Simulation summary

With DFT-r2SCAN, we obtain for a 2D form of Cl18Pb2SiZn3 a hole mass (harmonic mean over directions) of 3.519 m_e.

Calculations on SnPtS4 (P2/m) with DFT (LDA) yield a hole mass (harmonic mean over directions) of 0.411 m_e.

Calculations on the indium gallium aluminum oxide InGa2AlO6 (Cm) with DFT-PBE yield a hole mass (harmonic mean over directions) of 2.854 m_e.

Calculations on WMoSSe3 (Cm) with DFT-PBE yield a hole mass (harmonic mean over directions) of 0.820 m_e.

Calculations on the indium aluminum oxide InAlO3 (R32) with r2SCAN+D3(BJ) (remark: doubtful) yield a hole mass (harmonic mean over directions) of 1.722 m_e.

With DFT-PBE, we obtain for the cesium indium telluride CsInTe3 (P21/c) a hole mass (harmonic mean over directions) of 1.158 m_e.

With PBE+D3(BJ), we obtain for a 2D form of ordered W0.5Mo0.5Se2 (Pmmn) (1L nanosheet) a hole mass (harmonic mean over directions) of 0.550 m_e.

Calculations on a sheet of 2H-MoTe2 (P63/mmc) (3 layers) with DFT-r2SCAN (remark: doubtful) yield a hole mass (harmonic mean over directions) of 1.812 m_e.

Calculations on the yttrium gallium oxide YGaO3 (R-3c) with BLYP yield a hole mass (harmonic mean over directions) of 1.133 m_e and a highest zone-centre vibration of the computed cell of 634.6 cm⁻¹.

Calculations on a 2D form of SSe5Sn3 with DFT-PBEsol yield a hole mass (harmonic mean over directions) of 0.378 m_e.

With DFT-PBEsol, we obtain for the cadmium aluminum gallium telluride CdAlGaTe4 (I-4) a hole mass (harmonic mean over directions) of 0.247 m_e, a shear modulus (Hill average) of 17.34 GPa, a Young's modulus (Hill average) of 43.69 GPa, an elastic constant C11 of 43.66 GPa, an elastic constant C12 of 18.58 GPa and an elastic constant C13 of 25.56 GPa.

Calculations on the zinc tin oxide ZnSnO3 (C2/m) with SCAN (remark: doubtful) yield a hole mass (harmonic mean over directions) of 1.607 m_e.